[r2SCAN+D4] orthorhombic LuInO3 in Pnma, (100) surface, 11.4 Å thick: surface formation energy = 1.61 J/m2
[r²SCAN] TiNi2Si2 in P4/nmm, (100) surface, 5.4 Å film: surface formation energy = 2.13 J/m2
[r²SCAN] tetragonal Ta3Mo4Cr in P4/mmm, (110) surface, 6.7 Å thick: surface formation energy = 3.00 J/m2
[r2SCAN+SOC] trigonal RaCd2P2 in P-3m1, (11-20) surface, 6.6 Å thick (remark: doubtful: it includes the strain energy of another functional's geometry): surface formation energy = 0.63 J/m2
[r²SCAN] Pd4AgSn in C2/m, (100) surface, 12.6 Å film: surface formation energy = 1.49 J/m2
[HSE06] tetragonal AuAsO4 in I-4, (100) surface, 12.1 Å thick: surface formation energy = 0.35 J/m2
[PET-OMat-S (machine-learned potential)] Ti3Pt2NiSi3 in P3m1, (11-20) surface, 6.1 Å film: surface formation energy = 2.03 J/m2
[r²SCAN] orthorhombic NbCoP in Pnma, (100) surface, 6.1 Å thick: surface formation energy = 2.74 J/m2
[WC] orthorhombic MgHN in Ama2, (110) surface, 5.3 Å thick (remark: doubtful: it includes the strain energy of another functional's geometry): surface formation energy = 1.04 J/m2
[HSE06] hexagonal TaMo2C in P63/mmc, (11-20) surface, 4.5 Å thick (remark: doubtful: it includes the strain energy of another functional's geometry): surface formation energy = 3.05 J/m2
[BEEF-vdW] tetragonal Hf5Bi4 in I4/m, (001) surface, 7.6 Å thick (remark: doubtful: it includes the strain energy of another functional's geometry): surface formation energy = 1.20 J/m2
[PBEsol] monoclinic InAuAs2 in C2/m, (010) surface, 5.5 Å thick: surface formation energy = 0.89 J/m2